Task: estimate the DFT-PBEsol result for Ni2Si (P-62m, hexagonal).
Answer: E_form -0.62 eV/atom
Experiment gives Ni2Si (anti-PbCl2 type, low-temperature form, Pnma) a formation enthalpy of -132 kJ/mol, or -0.455 eV/atom (298 K).

Task: estimate the DFT-r2SCAN result for Ba2In2O5 (P4/mmm).
Answer: E_form -2.27 eV/atom

Q: What does DFT-PBEsol give for NbTaMo4 (Cmmm, orthorhombic)?
A: The E_form is -0.14 eV/atom.

Task: estimate the DFT-r2SCAN result for SrMnSn (P4/nmm) (remark: doubtful: it includes the strain energy of another functional's geometry).
Answer: E_form -0.55 eV/atom

Task: estimate the r²SCAN+D3(BJ)-ATM result for Ga5PAs3Sb (R3m, rhombohedral).
Answer: E_form -0.38 eV/atom

Q: What does DFT-r2SCAN give for Al3InS6 (R3, rhombohedral)?
A: The E_form is -1.10 eV/atom.

Q: What does rVV10 give for Zn7SeTe6 (R3m, rhombohedral) (remark: doubtful: it includes the strain energy of another functional's geometry)?
A: The E_form is -0.45 eV/atom.

Task: estimate the r²SCAN+rVV10 result for HfCoNiSi2 (I-4m2, tetragonal).
Answer: E_form -0.75 eV/atom

Task: estimate the DFT-r2SCAN result for Mg4Pt3AuAlGa (P1).
Answer: E_form -0.78 eV/atom

Task: estimate the DFT-r2SCAN result for V3CrRu4 (Im-3m) (remark: doubtful).
Answer: E_form -0.24 eV/atom

Task: estimate the DFT-HSE06 result for Nb3Ta4Mo (P4/mmm) (remark: doubtful: it includes the strain energy of another functional's geometry).
Answer: E_form -0.05 eV/atom

Q: What does SOGGA give for CoRh2Ni3Zn6 (Immm, orthorhombic)?
A: The E_form is -0.27 eV/atom.

Q: What does r²SCAN+SOC give for ZrMo5Ge2 (P-4m2, tetragonal)?
A: The E_form is -0.21 eV/atom.

Q: What does rSCAN give for CaLaPdGa (F-43m, cubic) (remark: doubtful: it includes the strain energy of another functional's geometry)?
A: The E_form is -0.62 eV/atom.

Q: What does optPBE-vdW give for Sr2GeI6 (R-3m, rhombohedral)?
A: The E_form is -1.59 eV/atom.

Task: estimate the DFT (LDA) result for W2IrRu (P4/mmm, tetragonal).
Answer: E_form -0.12 eV/atom

Task: estimate the DFT (LDA) result for zinc-blende SrO (F-43m, cubic).
Answer: E_form -2.87 eV/atom
When SrO (NaCl type, Fm-3m) is measured, the formation enthalpy is -592 kJ/mol (298 K).

Task: estimate the HSE06+D3(BJ) result for CdTlF6 (P-1).
Answer: E_form -1.58 eV/atom

Task: estimate the DFT-r2SCAN result for CaRhP (P63/mmc).
Answer: E_form -1.08 eV/atom

Task: estimate the DFT-HSE06 result for CaSbAsO6 (P312, trigonal) (remark: doubtful: it includes the strain energy of another functional's geometry).
Answer: E_form -1.85 eV/atom

Task: estimate the DFT-HSE06 result for V5Al (P4/mmm, tetragonal) (remark: doubtful: it includes the strain energy of another functional's geometry).
Answer: E_form -0.16 eV/atom

Task: estimate the BEEF-vdW result for NbAu2 (Cmcm) (remark: doubtful: it includes the strain energy of another functional's geometry).
Answer: E_form -0.02 eV/atom

Q: What does r²SCAN+D4 give for BaZnOS (P63mc, hexagonal)?
A: The E_form is -2.03 eV/atom.

Q: What does DFT-r2SCAN give for BaTe (P63/mmc, hexagonal)?
A: The E_form is -2.04 eV/atom.
Measurements on BaTe (NaCl type (B1), Fm-3m) find a formation enthalpy of -266 kJ/mol (298 K).